Calculated properties

ordered BaHf$_{0.5}$Zr$_{0.5}$O$_3$ (P4/mmm, No. 123) / DFT-PBEsol / c$_{33}$ 338.4 GPa / c$_{44}$ 89.80 GPa / VRH Poisson's ratio 0.245 / longitudinal acoustic velocity (polycrystalline average) 6.453 km/s / speed of sound (shear waves, polycrystal) 3.748 km/s / Debye characteristic temperature from elastic data 508.4 K
SiGe (P3m1) / GFN1-xTB (tight binding) / c$_{33}$ 144.0 GPa / c$_{44}$ 35.62 GPa / VRH Poisson's ratio 0.281 / estimated Vickers hardness (empirical correlation) 6.022 GPa / longitudinal acoustic velocity (polycrystalline average) 6.010 km/s / speed of sound (shear waves, polycrystal) 3.316 km/s